First-principles data

InHgPS (R3m) by PBEsol+D3(BJ) (remark: doubtful: the gap is so narrow that the bands may be crossed or inverted) -> calculated electronic band gap 0.09 eV
COSe (R3m) by SevenNet-l3i5+D3(BJ) (machine-learned potential) -> volume 26.5 Å^3/atom
C16H11BrO (P21/c), at 3 GPa by rSCAN -> calculated electronic band gap 1.90 eV
Y2Sb (P4/nmm) by vdW-DF-cx -> E_form -0.90 eV atom⁻¹
C10H18Br2N4S2Sn (P-1), -1.2% uniaxial strain along [010] by vdW-DF2 (remark: doubtful: the cell's symmetry or starting geometry may have kept it from a lower structure) -> hole effective mass (harmonic mean over directions) 3.881 m_e
Sc6Pd2Ga3Sn (I4mm) by DFT-r2SCAN -> unit-cell parameter a 4.623 Å, lattice parameter c 21.53 Å, crystallographic density Dx 5.851 g cm⁻³, average distance from each atom to its closest neighbor 2.881 Å
RbIBr6 (R-3m) by AM05 -> hole effective mass (harmonic mean over directions) 0.154 m_e
SnGe2S4Te2 (Cm) by DFT-HSE06 -> near-Fermi-level density of states (DOS, window half-width ≈ 0.2 eV) 0.143 states/eV per atom